Simulation summary

1. Pd4SiGe3 in Pmm2, No. 25: GGA-PBEsol formation energy 0.4 eV per atom
2. Hf3TiRh4Si4 in Pm: PET-OMat-S (machine-learned potential) formation energy -1.1 eV per atom
3. Cs2BaCdAs2 in I4mm, No. 107: MS1 (remark: doubtful: it includes the strain energy of another functional's geometry) formation energy -0.6 eV per atom
4. NiRhCu3 in Imm2, No. 44: r²SCAN formation energy 0.1 eV per atom